Computed values

Rb3Na2AuSb2 (R-3m) by r²SCAN+rVV10 => distance to the next valence band 0.00 eV